DFT results

compound	space group	system	functional	remark	result
TaNb2SiC4	P3m1	-	r2SCAN	-	density of states within about 0.4 eV of the Fermi level 0.396 states/eV per atom
Nb3Mo2	I4/mmm	Fe atom occupying a Mo lattice site (Fe_{Mo}), 1 in every 10 substituted	PBEsol	-	density of states within about 0.4 eV of the Fermi level 0.699 states/eV per atom
La4SbTe7	P-4m2	neutral vacancy on the Te sublattice (V_{Te}) (site 5 of 5), calculated in a cell of 24 atoms	HSE06	-	density of states within about 0.4 eV of the Fermi level 0.256 states/eV per atom
Pt4Cu3Al3	P3m1	neutral vacancy on the Pt sublattice (V_{Pt}) (next to 4 Al and 4 Cu), calculated in a cell of 30 atoms	r2SCAN	-	density of states within about 0.4 eV of the Fermi level 0.349 states/eV per atom
La3Ti2N6	I4/mmm	-	OFR2	-	density of states within about 0.4 eV of the Fermi level 0.315 states/eV per atom
HfTi5C3N3	P4mm	neutral vacancy on the C sublattice (V_{C}) (site 3 of 3), calculated in a cell of 48 atoms	HISS	-	density of states within about 0.4 eV of the Fermi level 0.253 states/eV per atom
HfRuGe	Cc	-	r2SCAN	-	density of states within about 0.4 eV of the Fermi level 0.345 states/eV per atom
Sr2Ir5Ge4	Fmmm	neutral Sr vacancy, 33-atom cell	r2SCAN	-	density of states within about 0.4 eV of the Fermi level 0.326 states/eV per atom
Hf2ZrIr9	P4/mmm	-	r2SCAN	-	density of states within about 0.4 eV of the Fermi level 0.708 states/eV per atom
Sc2GeTe	R3m	Se substituting for Te, 1 in 7	r2SCAN	-	density of states within about 0.4 eV of the Fermi level 0.263 states/eV per atom
Au4Al	I4/m	neutral interstitial H atom (H_{i}), calculated in a cell of 25 atoms	PBEsol	-	density of states within about 0.4 eV of the Fermi level 0.265 states/eV per atom
AlB2-type ZrB2	-	Ga atom occupying a Zr lattice site (Ga_{Zr}), 1 in every 8 substituted	MS1	-	density of states within about 0.4 eV of the Fermi level 0.104 states/eV per atom
CaTi2O4	Cmcm	Sr atom occupying a Ca lattice site (Sr_{Ca}), 1 in every 6 substituted	PBEsol	-	density of states within about 0.4 eV of the Fermi level 0.412 states/eV per atom
TaRhNi2	Amm2	neutral vacancy on the Rh sublattice (V_{Rh}), calculated in a cell of 32 atoms	HSE06	-	density of states within about 0.4 eV of the Fermi level 0.292 states/eV per atom
SrPt2ZnIn	I-4m2	-	vdW-DF3-opt1	-	density of states within about 0.4 eV of the Fermi level 0.435 states/eV per atom
V2TaMoS8	Imm2	-	r2SCAN+D3(BJ)	doubtful: the average over energy may be far from the value at the Fermi level itself, and can even change the other way	density of states within about 0.4 eV of the Fermi level 0.324 states/eV per atom
TiAuZnGa	P-1	-	PBEsol	-	density of states within about 0.4 eV of the Fermi level 0.585 states/eV per atom; shear modulus (Hill average) 60.72 GPa; Young's modulus (Hill average) 158.4 GPa; Poisson's ratio (Hill average) 0.305; longitudinal speed of sound in a polycrystal 4.587 km/s; transverse speed of sound in a polycrystal 2.430 km/s
YScPt2	P2_1/m	Co atom occupying a Pt lattice site (Co_{Pt}) (10-fold site), 1 in every 16 substituted	r2SCAN+rVV10	-	density of states within about 0.4 eV of the Fermi level 0.522 states/eV per atom
WTiMo2Se8	Imm2	neutral vacancy on the Mo sublattice (V_{Mo}), calculated in a cell of 24 atoms	r2SCAN	-	density of states within about 0.4 eV of the Fermi level 0.424 states/eV per atom
ordered Si0.5Ge0.125Sn0.375	Cmm2	neutral vacancy on the Si sublattice (V_{Si}) (next to 1 Ge, 2 Si and 1 Sn), calculated in a cell of 32 atoms	rev-vdW-DF2	-	density of states within about 0.4 eV of the Fermi level 0.219 states/eV per atom
Ca3Au6Si2Ge4	Fmm2	-	PBEsol	-	density of states within about 0.4 eV of the Fermi level 0.302 states/eV per atom; energy of mixing from CaAu2Ge2 and CaAu2Si2 in the I4/mmm structure -0.418 meV/atom
TiMo2Si3Ge3	C2	-	HSE06	-	density of states within about 0.4 eV of the Fermi level 0.223 states/eV per atom; energy of mixing from TiMo2Ge6 and TiMo2Si6 in the C222 structure 27.21 meV/atom
LaRh2PtB	P4/mmm	neutral Pt vacancy, 30-atom cell	optB88-vdW	-	density of states within about 0.4 eV of the Fermi level 0.244 states/eV per atom
In7GeN6As2	Pmm2	dopants on mutually distant sites	r2SCAN	-	density of states within about 0.4 eV of the Fermi level 0.110 states/eV per atom
ordered RuGe0.125Si0.875	P4/mmm	neutral antisite Ge on the Si sublattice (Ge_{Si}) (site 1 of 5), calculated in a cell of 32 atoms	MGGAC	-	density of states within about 0.4 eV of the Fermi level 0.156 states/eV per atom
Ta2CN	P-3m1	F atom occupying a N lattice site (F_{N}), 1 in every 8 substituted	PBEsol	-	density of states within about 0.4 eV of the Fermi level 0.432 states/eV per atom
Zr4P3S	R-3m	-	HSE06	-	density of states within about 0.4 eV of the Fermi level 0.364 states/eV per atom
Ca3Pd7Ag2	C2/m	neutral antisite Pd on the Ca sublattice (Pd_{Ca}) (16-fold site), calculated in a cell of 36 atoms	r2SCAN	-	density of states within about 0.4 eV of the Fermi level 0.488 states/eV per atom
Sc5GeTe5	P-1	Br atom occupying a Te lattice site (Br_{Te}) (site 3 of 3), 1 in every 15 substituted	BEEF-vdW	-	density of states within about 0.4 eV of the Fermi level 0.383 states/eV per atom
Sc4O	Pm-3m	-	TM	-	density of states within about 0.4 eV of the Fermi level 1.428 states/eV per atom
CaCu6O8	Fm-3m	Cl atom occupying an O lattice site (Cl_{O}), 1 in every 32 substituted	HSE06	-	density of states within about 0.4 eV of the Fermi level 0.312 states/eV per atom
ZrTe	P-6m2	Cl substituting for Te, 1 in 18	r2SCAN+D3(BJ)-ATM+SOC	-	density of states within about 0.4 eV of the Fermi level 0.345 states/eV per atom